DFT results

Compound  Space group  Case  Functional  Result
SrTl<sub>2</sub>MoWO<sub>8</sub>  R3m, no. 160  -  PET-OMAD-S (machine-learned potential)  lowest optical phonon at the zone centre (negative if imaginary) -54.78 cm⁻¹
FePt<sub>2</sub>Ag  P4/mmm, no. 123  -  N12  magnetic moment 0.8 μB/atom
Hf<sub>3</sub>SnS<sub>7</sub>Se  P3m1, no. 156  -  TASK  theoretical smallest direct gap 2.239 eV
Cu<sub>5</sub>BiO<sub>5</sub>  C2/m, no. 12  -  DFT-PBEsol  formation energy -0.4 eV/atom
Al<sub>6</sub>MoO<sub>12</sub>  R-3, no. 148  -  DFT-PBEsol  bulk modulus 227 GPa
Hf5S6Te4  P3m1  +2.25% biaxial strain in the (0001) plane  rev-vdW-DF2  volume 26 Å³/atom
NaScTi<sub>2</sub>O<sub>6</sub>  R3, no. 146  -  DFT-PBEsol  static dielectric constant 35
ordered Nb<sub>0.125</sub>Ta<sub>0.875</sub>  P4/mmm, no. 123  -  DFT-PBEsol  density of states within about 0.2 eV of the Fermi level 1.375 states/eV per atom